According to r2SCAN, NbGe38Sb7I8 (space group R3) has an electron mass in the lightest direction of 1.36 mₑ, an electron mass in the heaviest direction of 2.27 mₑ, an electrons' distance to the next band at their edge of 0.06 eV, an electrons' least distance to the next band, among the states near their edge of 0.00 eV, a distance from the electrons' edge to the other spin's of 0.00 eV and a hole mass in the lightest direction of 1.50 mₑ.

According to r2SCAN+rVV10, MgGa2SiN4 (space group I-42m) has an electron mass in the lightest direction of 0.27 mₑ, an electron mass in the heaviest direction of 0.32 mₑ, an electrons' distance to the next band at their edge of 0.54 eV, an electrons' least distance to the next band, among the states near their edge of 0.51 eV, a distance from the electrons' edge to the other spin's of 0.00 eV and a hole mass in the lightest direction of 0.82 mₑ.

At the r2SCAN level, Sr16Ge16O47S (space group I4/mmm) shows an electron mass in the lightest direction of 0.17 mₑ, an electron mass in the heaviest direction of 0.19 mₑ, an electrons' distance to the next band at their edge of 3.42 eV, an electrons' least distance to the next band, among the states near their edge of 3.20 eV, a distance from the electrons' edge to the other spin's of 0.00 eV and a hole mass in the lightest direction of 1.08 mₑ.

At the a calculation of effective masses (r2SCAN on HSE06's structure, without spin-orbit coupling) level, chalcopyrite CdSiAs2 (space group I-42d) shows an electron mass in the lightest direction of 0.08 mₑ, an electron mass in the heaviest direction of 0.09 mₑ, a density-of-states mass of the electrons of 0.08 mₑ, an electrons' distance to the next band at their edge of 0.38 eV, an electrons' least distance to the next band, among the states near their edge of 0.31 eV and a distance from the electrons' edge to the other spin's of 0.00 eV.

According to r2SCAN+rVV10, CdZn2Te3 (space group Cc) has an electron mass in the lightest direction of 0.11 mₑ, an electron mass in the heaviest direction of 0.11 mₑ, an electrons' distance to the next band at their edge of 0.60 eV, an electrons' least distance to the next band, among the states near their edge of 0.52 eV, a distance from the electrons' edge to the other spin's of 0.00 eV and a hole mass in the lightest direction of 0.46 mₑ.

At the r2SCAN level, HfTiO4 (space group P-1) shows an electron mass in the lightest direction of 4.86 mₑ, an electron mass in the heaviest direction of 11.37 mₑ, a density-of-states mass of the electrons of 9.93 mₑ, an electrons' distance to the next band at their edge of 0.46 eV, an electrons' least distance to the next band, among the states near their edge of 0.01 eV and a distance from the electrons' edge to the other spin's of 0.00 eV.

According to r2SCAN, CdSiN2 (space group Pna2_1) has an electron mass in the lightest direction of 0.30 mₑ, an electron mass in the heaviest direction of 0.39 mₑ, an electrons' distance to the next band at their edge of 2.57 eV, an electrons' least distance to the next band, among the states near their edge of 2.45 eV, a distance from the electrons' edge to the other spin's of 0.00 eV and a hole mass in the lightest direction of 0.55 mₑ.

At the r2SCAN level, Ca2CdP2 (space group Cmc2_1) shows an electron mass in the lightest direction of 0.20 mₑ, an electron mass in the heaviest direction of 1.37 mₑ, an electrons' distance to the next band at their edge of 1.02 eV, an electrons' least distance to the next band, among the states near their edge of 0.00 eV, a distance from the electrons' edge to the other spin's of 0.00 eV and a hole mass in the lightest direction of 0.24 mₑ.

At the r2SCAN level, Sr2AuSb (space group Fm-3m) shows an electron mass in the lightest direction of 0.19 mₑ, an electron mass in the heaviest direction of 0.19 mₑ, a density-of-states mass of the electrons of 1.28 mₑ, an electrons' distance to the next band at their edge of 1.26 eV, an electrons' least distance to the next band, among the states near their edge of 0.87 eV and a distance from the electrons' edge to the other spin's of 0.00 eV.